Compound; Space group; Functional; Result
Ti3Ni3PdAs4; #6; r2SCAN; product of resistivity and electron mean free path along the least favourable axis 144 ×10⁻¹⁶ Ω m²
Cu2Ag2AuZn2; #12; r2SCAN; product of resistivity and electron mean free path along the least favourable axis 11.3 ×10⁻¹⁶ Ω m²
NbNi4As2; #136; r2SCAN; product of resistivity and electron mean free path along the least favourable axis 19.9 ×10⁻¹⁶ Ω m²
Ir2VAl; #123; r2SCAN; product of resistivity and electron mean free path along the least favourable axis 19.1 ×10⁻¹⁶ Ω m²
Zr2CP; #166; r2SCAN; product of resistivity and electron mean free path along the least favourable axis 26.8 ×10⁻¹⁶ Ω m²
La4RuSn3; #25; r2SCAN; "product of resistivity and electron mean free path along the least favourable axis 54.9 ×10⁻¹⁶ Ω m²; transport spin polarisation 3 %"
NbVRu; #129; r2SCAN; product of resistivity and electron mean free path along the least favourable axis 36.1 ×10⁻¹⁶ Ω m²
ScHfPd2Al4; #38; r2SCAN; product of resistivity and electron mean free path along the least favourable axis 101 ×10⁻¹⁶ Ω m²
Ag6AuGe; #38; r2SCAN; product of resistivity and electron mean free path along the least favourable axis 16.8 ×10⁻¹⁶ Ω m²
Ba4Sr3Ca2; #12; r2SCAN; "product of resistivity and electron mean free path along the least favourable axis 84.9 ×10⁻¹⁶ Ω m²; transport spin polarisation 41 %"
Ca2PdAu3Zn4; #115; r2SCAN; product of resistivity and electron mean free path along the least favourable axis 19.5 ×10⁻¹⁶ Ω m²
La2Ni2Al; #15; r2SCAN; product of resistivity and electron mean free path along the least favourable axis 23.6 ×10⁻¹⁶ Ω m²